monoclinic K<sub>16</sub>BC<sub>15</sub> (space group P2, No. 3)
functional: HSE06
lattice parameter a: 9.094 Å
cell parameter along the b axis: 10.80 Å
unit-cell edge length c: 9.111 Å

tetragonal V<sub>4</sub>MoRh<sub>5</sub> (space group P4/mmm, No. 123), Nb replacing vanadium (Nb<sub>V</sub>) (site 2 of 2), 12.5% Nb doping
functional: r2SCAN
lattice parameter a: 2.730 Å
unit-cell edge length c: 18.57 Å
doped-site bond distance d<sub>avg</sub>, averaged over the 12 nearest neighbours: 2.741 Å
ΔV<sub>atom</sub>/V<sub>atom</sub>: 1.641 %